Simulation summary

r2SCAN predicts that monoclinic Pb$_{2}$YSbO$_{6}$ (space group C2/c) has a compression modulus of 118 GPa.
r2SCAN+rVV10 gives trigonal Mg$_{2}$Ga$_{2}$Se$_{2}$S$_{3}$ (space group P$\bar{3}$m1) a compression modulus of 43 GPa.